- ordered Mg0.5Zn0.5S0.5Se0.25Te0.25 (Pm): DFT-PBEsol bulk modulus K 56 GPa